hybrid DFT (HSE06) predicts that Os on Zr's site in monoclinic ZrO2 (P21/c) (charge -1, spin 1/2, about C1 symmetry, nucleus: Zr with 7 O at 2.04 to 2.29 Å, 3.34 Å from the atom with the most spin) (remark: hardly checked against measurements for such a metal; the isotropic part lacks core polarization) has an axial hyperfine parameter b of ⁹¹Zr (defined by A∥ = a + 2b) of -0.69 MHz.
RPBE at r2SCAN's lattice predicts that a Sb_{Si}-P_{Ge} pair in zinc-blende Si0.5Ge0.5 (#216) (an ordered alloy, charge 0, C3v symmetry, local vibrational mode: the only one, 2-fold degenerate) has an ω_harm (64-site cell, 1 k-point) of 461 cm^-1.
DFT (r2SCAN) gives the Cu_{Ga} defect in luzonite Ga0.75Al0.25As (#215) (an ordered alloy) (remark: this charge state isn't settled) a r_min(Cu–As), charge state q = 0 of 2.36 angstrom and a Cu displacement from the ideal lattice site, charge state 0 of 0.09 angstrom.
HSE06 ΔSCF on r2SCAN+rVV10 geometries predicts that a C atom (in a molecule with no bond to the surface; bonded to H and 2 C) of intact adsorbed 2,2,6,6-tetramethyl-3,5-heptanedione (enol) on β-Si3N4(0001) surface with 6.0 NH2 and 6.0 NH groups per nm² (coverage 0.67 per nm²) (remark: not checked against measurements) has a core-level C 1s binding-energy shift (relative to C bonded to H and 2 C in gaseous Hthd) of -0.63 eV.
CCSD(T)//ωB97X-D3(BJ) predicts that the gas-phase ligand exchange Hf(C2H5)F3 + Zn(C2H5)2 → Hf(C2H5)2F2 + Zn(C2H5)F (remark: not checked against measurements) has a heat of reaction ΔH at 298 K of 119.2 kJ/mol.
DFT (PBEsol) gives the band of the Ge-Si stretch of SiH3 bonded to Ge (one mode per cell) at the reacting site after the step SiH3Cl(g) → SiH3* + Cl* (at the two atoms of one dimer (bare Ge and bare Ge)) on (001) face of silicon (2×1 structure, rest of the surface covered with H) (2.4 nm² cell) (remark: the product may have lower forms) a wave number (harmonic) of 342 cm^-1.
PBEsol on rescaled r2SCAN geometries gives a self-supporting film (orientation (001), thickness 1.89 nm) of tetragonal diplatinum silicide (Pt2Si) (#139) (13 atomic layers, both faces Si-terminated) an electronic density of states at the Fermi energy, N(EF) of 0.385 states/(eV atom).
r2SCAN ΔSCF on r2SCAN+rVV10 geometries gives a C atom (in C4H8O; bonded to 2 H and 2 C; one of 2 alike) of reacted butanal (turned into C5H11O (with CH3 from the slab, on Si)) on α-cristobalite SiO2(101) with 2.4 OSiMe3 and 2.4 OH per nm² (coverage 0.61 per nm²) (remark: not checked against measurements; one of several forms of this termination; other products may be lower) a core-level C 1s binding-energy shift (relative to C bonded to 2 H and 2 C in gaseous butanal, a mean over 2 such atoms) of -1.34 eV, an initial-state part of the C 1s shift (relative to C bonded to 2 H and 2 C in gaseous butanal, a mean over 2 such atoms) of -0.64 eV and a final-state (screening) part of the C 1s shift (relative to C bonded to 2 H and 2 C in gaseous butanal, a mean over 2 such atoms) of -0.70 eV.
LAK on r2SCAN geometries gives an O atom (bonded to 1 Ga and 2 Zn at 1.83 to 1.96 Å) in amorphous Ga-Zn mixed oxide with a molar Ga-to-Zn ratio of 1:5 (defect-free, quenched sample 5) (remark: such values missed their lab check; a learned potential made the glass) an electric quadrupole coupling constant C_Q of the O-17 nucleus of 4.40 MHz.
hybrid DFT (HSE06) gives a Ti_{Mg}-B_{Mg} pair in periclase (magnesium oxide) (in its lowest form at each charge) (remark: not checked against measurements) a relaxation volume ΔV_rel of the +2 charge state, Fermi energy at the valence band edge of 5.6 Å³ and a relaxation volume in charge state +2 with the Fermi level at the conduction band minimum of 26.3 Å³.
r2SCAN+rVV10 predicts that the Mg monomer at an A step (square microfacet) on Zn(0001) (remark: this method missed its lab check on barriers) has a migration barrier along the step bottom, by hopping of 0.102 eV, a step-down diffusion barrier via the hopping mechanism, relative to the upper-edge site of 0.037 eV and an activation energy for step descent via the exchange mechanism, starting at the upper edge of 0.021 eV.
PBEsol on r2SCAN geometries gives the Rh_{Ti} defect in cubic titanium carbide (TiC) (#225) (remark: not checked against measurements) a Rh impurity formation energy, referenced to bulk Rh and bulk Ti of 3.69 eV.